Relaxed structures from a DFT study of N on O's site near the interface of amorphous Al2O3 on amorphous InGaZn4O7

They can include metastable forms and reference structures, such as a clean host or a free molecule. Learned potentials proposed many of the starting structures, and made any amorphous part.

A periodic cell (Al104Ga22In22NO309Zn88, charge +2, net moment 1 μB), relaxed in HSE06:
546
Lattice="11 11 0 -11 11 0 0 0 25.5228" pbc="T T T"
Zn 3.573 4.367 0.036
O 2.193 11.309 0.014
Al -7.377 12.344 0.006
Al 3.627 12.347 0.048
Zn 3.56 15.38 0.049
Zn 0.562 1.369 0.169
Zn 2.343 6.897 0.231
O -2.409 7.795 0.191
Zn 0.564 12.322 0.194
O -5.484 14.869 0.151
O 5.501 14.871 0.185
O -2.445 18.763 0.18
Al -0.289 4.611 0.322
Zn -5.903 8.658 0.349
Al -0.302 15.576 0.334
Zn -0.442 7.921 0.434
Zn 5.098 8.632 0.378
Ga -4.331 11.519 0.449
Zn 2.256 17.973 0.356
Zn -0.483 18.897 0.423
Ga 6.645 11.508 0.517
O 7.001 9.736 0.589
O -3.976 9.752 0.56
In -3.417 16.838 0.648
In -3.402 5.864 0.678
O 3.2 8.802 0.748
O -7.794 8.849 0.769
O 3.023 5.612 1.427
O -4.983 7.237 1.428
O 6.016 7.195 1.438
Zn -2.375 13.31 1.403
Zn 8.608 13.353 1.399
O 3 16.614 1.432
O -7.066 12.88 1.662
O 3.958 12.877 1.704
O -0.573 1.597 1.807
O -0.564 12.565 1.839
O -3.247 14.991 2.05
O -3.247 4.02 2.083
O -0.107 4.507 2.102
O 0.823 7.625 2.114
In -3.257 8.49 2.113
In 7.731 8.456 2.128
O -4.134 12.371 2.062
O 6.868 12.393 2.119
O -0.143 15.48 2.127
O 0.867 18.611 2.101
In -5.307 14.204 2.22
In 5.702 14.223 2.283
Zn -6.53 6.533 2.37
Zn 4.466 6.527 2.406
Zn 1.371 5.747 2.541
O -2.34 6.629 2.579
Zn -8.627 8.917 2.599
Zn 2.332 8.892 2.562
Zn 1.36 16.714 2.563
O -2.319 17.604 2.556
Zn -0.285 10.912 2.811
Zn 10.648 10.929 2.751
O -1.494 9.399 2.983
O -9.362 10.707 3.011
Ga -7.973 11.99 3.011
Ga 3.052 11.974 3.046
O -1.488 20.37 2.968
Zn 0.324 2.843 3.146
O 1.683 10.688 3.051
Zn 0.34 13.802 3.163
O 4.871 15.908 3.348
O 4.86 4.881 3.373
Zn -0.55 7.703 3.54
Zn -0.52 18.706 3.527
O -7.222 7.904 3.632
O 3.775 7.939 3.608
In -2.059 15.831 3.612
In -2.112 4.873 3.677
O -4.07 9.569 3.684
O 6.941 9.575 3.671
Zn -4.737 11.545 3.727
O 2.169 2.465 3.803
O -6.656 10.972 3.779
O 4.42 11.031 3.829
O 2.18 13.463 3.803
Zn 6.331 11.669 3.858
O -5.551 13.452 4.245
O 1.963 5.491 4.448
Zn 5.203 9.041 4.412
O 5.493 13.562 4.404
O 1.925 16.477 4.448
Zn -5.743 8.9 4.49
Ga -2.355 10.043 4.62
Ga 8.629 10.009 4.623
O -0.808 3.458 4.681
In 3.412 3.886 4.68
O -0.807 14.392 4.707
In 3.424 14.889 4.659
O -0.722 11.175 4.809
O 10.238 11.196 4.763
Zn -5.297 5.787 4.889
O 0.904 8.4 4.862
Zn -5.226 16.721 4.87
O 0.915 19.419 4.866
Zn -9.972 10.388 5.038
O -1.085 17.318 5.038
O -1.092 6.361 5.074
Zn 2.591 7.353 5.069
Zn 2.59 18.311 5.088
Zn 1.055 10.347 5.171
O -3.469 5.082 5.311
O -3.35 11.498 5.322
O -3.435 15.937 5.25
O 7.643 11.418 5.392
O 6.388 7.347 5.601
Zn -6.775 11.503 5.644
In 0.36 4.902 5.726
O -4.708 7.408 5.697
Zn 4.278 11.595 5.69
In 0.361 15.86 5.746
O -2.071 19.656 5.844
O -2.117 8.683 5.85
Zn -1.562 12.617 5.905
Zn 9.362 12.587 5.914
In -4.515 14.081 5.916
Ga -2.84 17.856 5.932
Ga -2.92 6.905 6.007
O 4.589 15.701 6.138
O -6.029 9.764 6.208
O 4.967 9.76 6.214
O -8.634 11.265 6.153
O 2.43 11.297 6.167
In 6.397 14.309 6.214
O -6.21 15.469 6.159
O 1.814 3.639 6.633
In -0.269 8.029 6.6
In -0.229 18.997 6.604
O 1.773 14.602 6.668
O 3.289 7.682 6.838
Zn -4.411 10.768 6.807
Zn 6.561 10.8 6.917
O 3.218 18.715 6.868
Zn 1.466 1.71 6.958
O -5.622 12.486 6.961
O 5.375 12.493 7.043
Zn 1.473 12.684 6.992
O 8.155 13.546 7.131
O -2.885 13.586 7.115
Zn 5.377 8.107 7.217
Zn -8.238 9.609 7.334
Zn 2.923 9.62 7.349
O 0.505 6.227 7.42
Zn -5.713 8.175 7.363
O 0.545 17.196 7.413
O -0.342 1.538 7.536
O 0.858 9.49 7.465
O -0.353 12.485 7.579
O 0.77 20.435 7.617
O -2.383 6.953 7.84
O -2.283 17.873 7.756
Zn 4.663 5.056 7.989
Zn 4.642 16.242 8.045
Zn 2.279 6.843 8.221
O 6.204 15.143 8.226
Zn 2.294 17.823 8.289
O -4.312 9.649 8.364
O 6.668 9.555 8.4
Zn -1.337 2.934 8.524
Ga 1.925 3.868 8.498
O 5.612 6.675 8.525
Zn -6.814 12.197 8.48
Ga 1.934 14.849 8.521
Zn 0.116 10.828 8.61
Zn 4.214 12.234 8.578
Zn -4.022 13.27 8.645
Zn -1.277 13.882 8.58
Zn -0.063 21.888 8.552
O -5.556 6.889 8.816
Zn 6.973 13.456 8.795
Zn -0.863 5.812 8.912
O -7.235 10.329 8.879
O 3.824 10.344 8.948
O 2.506 13.124 8.885
O -8.456 13.162 8.869
Zn -0.825 16.758 8.92
Zn -3.818 5.703 9.016
O -5.13 14.9 9.02
Zn -3.775 16.618 9.016
O 3.053 5.159 9.097
In 8.287 8.5 9.101
O 3.047 16.123 9.161
In -2.831 8.553 9.288
O -2.3 15.455 9.339
O 0.333 4.041 9.357
O -2.269 4.525 9.385
O 0.312 15.017 9.353
O -1.449 10.104 9.581
O 9.4 10.165 9.619
O 2.357 7.719 9.882
O -5.346 12.371 9.867
O 5.674 12.473 9.91
Zn -5.355 10.318 9.96
O 2.441 18.672 9.972
Zn 5.638 10.245 10.056
O -2.466 13.032 10.074
O 8.547 13.079 10.059
O -9.97 11.06 10.166
O -0.547 18.147 10.237
O -0.575 7.127 10.311
O 1.117 10.958 10.308
Zn 5.49 7.268 10.39
O -3.497 18.119 10.436
In -8.381 9.672 10.53
O -3.575 7.091 10.577
Ga -2.464 11.306 10.628
Ga -5.653 14.056 10.633
In 2.818 9.608 10.688
Zn -5.595 7.446 10.777
Ga 8.491 11.405 10.786
In -8.913 12.724 10.942
In 2.181 12.676 10.96
Ga -2.58 3.697 11.117
Ga 1.07 7.269 11.077
O -3.68 10.039 11.074
Ga -2.568 14.685 11.131
Ga 1.071 18.22 11.101
Zn 3.387 5.194 11.207
O 4.735 8.818 11.229
Zn 0.339 4.457 11.298
O 7.088 10.445 11.338
Zn 0.34 15.345 11.332
Zn 3.424 16.131 11.324
Zn -0.331 20.935 11.272
O -6.343 9.223 11.385
Zn -0.279 9.862 11.356
Ga 5.4 13.522 11.374
O -7.301 14.236 11.422
O 6.602 14.945 11.37
O 3.687 14.197 11.5
O -4.318 14.82 11.639
Zn -2.018 17.964 11.723
Zn -2.035 6.949 11.782
O 3.512 11.307 11.79
O -1.424 15.994 11.805
O -1.423 4.95 11.896
O 4.944 6.104 11.954
O -7.946 11.257 11.992
O 0.648 13.566 12.024
O 1.107 19.839 11.96
O 0.678 2.725 12.102
O 1.675 5.773 12.064
O 1.206 8.808 12.061
O 9.733 11.39 12.133
O 1.588 16.682 12.054
O -6.138 6.153 12.176
O -1.46 11.26 12.187
O -1.692 19.692 12.568
O -1.517 8.625 12.671
Al -6.643 10.391 12.696
Zn -4.45 5.353 12.765
O -5.243 11.503 12.832
O -2.529 2.614 12.859
Zn -4.564 16.308 12.913
Ga -0.811 1.909 13.046
Zn 4.758 7.86 12.969
Zn 7.669 9.619 12.984
Zn -3.034 9.798 12.966
Ga -0.758 12.757 12.953
O -2.259 13.817 13.006
O 5.627 12.69 13.118
Al 4.138 11.55 13.39
N -5.263 12.672 13.416
Zn -0.058 19.678 13.597
O -2.962 6.276 13.669
Zn 0.074 8.533 13.748
O -2.996 17.203 13.694
Zn -1.305 5.316 13.848
Zn -1.361 16.178 13.777
O 3.049 7.517 13.89
Zn -6.637 14.063 13.853
Al 2.078 6.04 14.025
Zn 4.339 14.255 14.022
O 2.696 18.316 14.004
Zn 1.361 2.945 14.11
O 2.738 4.327 14.13
Zn -6.449 6.836 14.071
O 6.345 8.314 14.127
Ga -3.681 13.493 14.137
Ga 7.13 13.454 14.096
Al 1.619 16.83 14.06
O 3.188 12.682 14.236
Zn 1.562 13.707 14.221
O 0.035 17.827 14.171
O 0.378 1.255 14.271
O 0.314 6.618 14.319
O -4.906 8.04 14.32
O -6.889 9.769 14.331
O 4.252 10.006 14.301
O 6.231 15.111 14.346
O 2.885 15.513 14.256
O -0.539 3.704 14.443
O 0.15 12.307 14.409
O 0.178 15.246 14.371
O -4.735 15.015 14.491
O 7.169 10.654 14.582
O -3.748 10.332 14.683
O 1.265 9.683 14.8
O 1.162 20.616 14.81
Al -8.29 8.794 14.929
Al 2.875 8.957 14.909
Al -3.379 18.365 14.998
Al -3.445 7.314 15.053
Al -5.309 9.599 15.282
Al 5.78 9.759 15.274
Al -10.638 11.035 15.481
Al 0.385 11.042 15.548
O -2.884 12.775 15.69
O 7.76 12.913 15.75
O -7.059 13.644 15.712
O -1.89 18.949 15.833
O -1.996 7.859 15.886
O 9.684 10.525 15.886
O 2.01 5.92 16.001
O -1.224 10.398 15.98
Al -2.871 11.038 16.005
Al 8.071 11.215 15.953
O 1.441 16.807 16.011
O 4.423 16.811 15.959
Al -0.093 17.96 15.954
Al 2.994 4.171 16.099
O 4.466 5.306 16.102
Al 0.362 6.595 16.138
Al 3.118 15.441 16.131
Al 5.991 15.732 16.095
Al -4.851 15.807 16.099
Al -0.342 3.733 16.17
O 1.762 14.238 16.249
O 4.683 14.298 16.19
Al 0.263 15.32 16.176
O 1.374 3.224 16.256
O -4.136 17.426 16.269
O -4.035 6.287 16.356
O 3.255 8.488 16.527
O -5.725 11.049 16.52
O -0.863 5.408 16.628
O -7.891 8.301 16.585
O 5.363 11.164 16.563
O -1.005 16.623 16.586
O 6.445 8.92 16.711
O -4.737 8.807 16.773
O -3.369 15.118 16.908
O -3.569 4.099 17.036
O 0.426 8.13 17.034
Al -1.172 8.921 16.958
O -10.145 11.501 17.015
O 0.94 11.581 17.039
Al -6.356 12.656 16.976
Al -1.262 20.133 16.988
Al 4.881 12.79 17.121
O -0.725 14.197 17.136
O 0.306 19.3 17.082
Al -2.431 13.642 17.181
O -1.189 2.772 17.286
Al 3.521 6.211 17.427
Al 1.534 1.955 17.541
Al -2.498 5.413 17.538
Al 1.688 13.016 17.51
Al 3.596 17.573 17.482
Al 7.959 13.473 17.576
Al -2.386 16.401 17.626
O -3.288 10.897 17.725
O 7.766 11.074 17.725
Al 6.411 7.465 17.825
Al 2.041 8.606 17.788
O 3.053 4.512 17.925
Al -4.521 7.474 17.915
O 3.341 12.512 17.938
O -5.215 13.588 17.92
O 3.156 15.825 17.896
Al 1.885 19.638 17.864
Al -4.949 10.208 17.972
Al 6.116 10.255 17.995
O -7.825 12.461 17.965
O 6.18 13.312 18.237
O 5.027 6.494 18.408
O -5.92 6.558 18.492
O 2.462 7.105 18.559
O -1.442 9.391 18.648
O -3.257 17.564 18.617
O -3.174 6.623 18.665
O 9.47 9.474 18.701
O -1.922 12.847 18.716
O 2.446 18.211 18.668
O 2.26 9.997 18.808
O 1.023 2.888 18.943
O -8.802 10.02 18.857
O 1.245 13.983 18.918
O -1.814 4.583 19.082
O 5.971 8.801 19.066
Al -2.002 11.111 19.143
Al -0.617 14.142 19.053
O -1.788 15.556 19.132
Al -0.837 3.072 19.151
O -4.976 8.833 19.157
Al 3.362 11.306 19.23
O 8.749 12.92 19.192
O -5.911 11.147 19.277
O 5.12 11.111 19.343
Al 8.954 11.169 19.302
Al -7.684 11.318 19.274
Al 2.445 4.076 19.504
Al -5.385 14.1 19.549
Al 2.593 15.234 19.465
Al 5.785 14.092 19.747
O 1.139 5.27 20.037
O -4.575 15.646 20.025
O -4.507 4.683 20.078
Al -5.763 5.916 20.138
Al 5.201 5.912 20.08
O 0.777 8.382 20.124
Al -0.952 8.464 20.056
O -7.135 14.062 20.145
O 3.992 14.145 20.093
O 1.177 16.289 20.068
Al -1.008 19.496 20.071
Al -2.761 5.608 20.182
O -0.292 11.231 20.235
Al -2.836 16.583 20.185
O 0.72 19.401 20.159
Al 2.061 6.918 20.296
O 10.675 11.272 20.292
Al 1.207 10.12 20.384
Al 2.039 17.967 20.364
O -1.549 6.934 20.507
Al -9.829 10.136 20.453
O -3.178 10.915 20.497
O -1.687 17.99 20.468
O 3.576 5.575 20.629
Al -5.939 8.633 20.617
Al 5.058 8.633 20.576
O 7.752 10.79 20.579
O 3.598 16.587 20.652
O -8.55 11.39 20.809
Al -4.862 11.353 20.783
O 2.469 11.396 20.76
O 3.329 8.319 20.945
Al 6.108 11.342 20.898
O -0.392 14.003 20.883
O -0.49 3.064 20.989
O -7.67 8.336 21.007
O -5.071 13.08 21
O 5.871 7.142 21.183
O -5.13 7.154 21.239
O 5.911 13.066 21.17
Al 0.533 4.426 21.435
Al 0.625 15.338 21.418
O -1.511 9.175 21.598
O -5.659 10.017 21.635
Al -0.206 12.405 21.631
Al -0.252 1.454 21.692
O 5.309 9.966 21.675
O -1.475 20.181 21.656
Al -6.638 13.604 21.819
Al 4.254 13.651 21.847
O -2.655 5.564 22.041
O -2.625 16.535 22.036
O 2.123 3.821 22.055
O 1.83 6.631 22.113
O 2.236 14.747 22.054
Al -1.958 7.311 22.194
Al -2.558 10.528 22.172
Al 8.416 10.485 22.244
O 1.852 17.627 22.152
Al -1.975 18.291 22.193
O 0.951 10.077 22.334
O -10.045 10.061 22.38
Al 3.277 5.327 22.489
O 9.24 12.127 22.543
O -1.72 12.155 22.495
Al 3.304 16.334 22.531
Al -8.633 11.319 22.588
Al 2.368 11.314 22.551
Al 2.974 8.067 22.71
O -6.999 12.144 22.75
Al -8.005 8.068 22.769
O 3.969 12.149 22.753
O -6.273 15.064 22.802
O 4.732 15.089 22.833
O 1.087 1.616 22.933
O 1.094 12.612 22.914
O -0.193 15.78 22.946
O -0.247 4.882 22.971
O -3.344 7.91 23.048
O 7.634 7.924 23.018
O 6.841 11.322 23
O -4.128 11.358 22.955
O 4.21 6.831 23.144
Al -5.004 7.212 23.119
Al 5.974 7.214 23.083
O -6.775 6.826 23.196
O -0.559 7.532 23.278
Al -2.022 15.572 23.342
O -0.561 18.473 23.274
Al -2.063 4.614 23.363
Al -0.367 9.332 23.369
Al -5.903 10.589 23.354
Al 5.071 10.564 23.392
O -3.431 14.38 23.396
O 7.56 14.389 23.427
Al -0.38 20.294 23.376
O -7.725 9.852 23.486
O 3.261 9.853 23.471
Al -3.054 12.666 23.529
Al 0.806 6.383 23.631
Al 7.898 12.666 23.555
Al 1.656 3.274 23.75
Al 0.828 17.345 23.655
Al 1.654 14.252 23.771
O 8.967 9.936 23.903
O -2.022 9.974 23.851
Al -4.95 15.213 23.99
Al 6.044 15.215 24.033
O 2.307 5.119 24.1
O -5.226 8.891 24.074
O 5.762 8.864 24.099
O 2.28 16.084 24.095
O 1.931 7.889 24.176
O -4.476 16.876 24.222
O 1.941 18.87 24.22
O -4.456 5.875 24.258
Al -3.265 8.91 24.545
Al 7.695 8.889 24.558
O -7.98 13.731 24.731
O 3.018 13.725 24.763
Al -8.883 9.575 24.996
Al 2.13 9.572 24.989
O 0.4 3.189 25.069
O -1.916 4.761 25.146
O 0.31 9.566 25.074
O -5.935 11.428 25.056
O 5.052 11.412 25.089
O 0.399 14.151 25.1
O -1.912 15.742 25.121
O 0.298 20.526 25.088
O -2.938 12.479 25.251
O 8.011 12.479 25.28
O 0.376 6.175 25.412
O 0.354 17.145 25.425
O -8.828 11.325 25.485
